monoclinic CaMnBeP2 (space group P2_1/m, no. 11) by r²SCAN -> E(lowest collinear) − E(spin spiral) 6.6 meV per magnetic atom, spin-spiral wavelength λ 17 Å, deviation from collinearity of the nearest mutually rotated spins in the spin spiral 41 deg, twist rate of the spin spiral 212 ° per nm
trigonal Cd2PbAs2 (space group P-3m1, no. 164) by G0W0@HSE06 with spin-orbit coupling -> signed inversion gap at the G0W0 level (negative when bands are inverted) 0.13 eV, energy margin of the class assignment at the G0W0 level 0.13 eV, lasting inversion energy from one-shot GW 0.13 eV
Sc5Co8Sn3 (space group Pm-3m) by r²SCAN -> ΔEf -0.32 eV/atom
orthorhombic HfV2O5 (space group Cmcm, no. 63) by r2SCAN+U+rVV10 -> ΔEf -2.98 eV/atom
orthorhombic phosphorus oxynitride (space group Cmcm, no. 63) by r²SCAN -> calculated lowest direct bandgap 1.20 eV
triclinic Ba2Ag2WTe5 (space group P1, no. 1) by r²SCAN -> crystallographic density Dx 6.58 g/cm3, formation energy with respect to competing phases 47 meV/atom, cohesive energy 3.79 eV/atom, total density of states (TDOS) at EF 0.08 per eV per atom
triclinic Hf4Zr3N (space group P1, no. 1) by r²SCAN -> crystallographic density Dx 10.28 g/cm3, formation energy with respect to competing phases 22 meV/atom, cohesive energy 6.43 eV/atom, total density of states (TDOS) at EF 0.59 per eV per atom
orthorhombic YCoC2 (space group Amm2, no. 38) by the RPA on formation and cohesion (on r2SCAN's orbitals) -> cohesive energy in the random-phase approximation 6.09 eV/atom
trigonal tungsten pentoxide (space group P-3m1, no. 164) by r2SCAN+U -> calculated energy band gap 1.03 eV
trigonal Fe2Zn2C (space group P-3m1, no. 164) by r²SCAN -> cell volume per atom 11.2 Å^3/atom
triclinic MoSeF7 (space group P-1, no. 2) by r2SCAN+U+rVV10 -> ΔEf -2.19 eV/atom
triclinic CuNi9O10 (space group P-1, no. 2) by r2SCAN+U+rVV10 -> magnetic moment per atom 0.05 μB per atom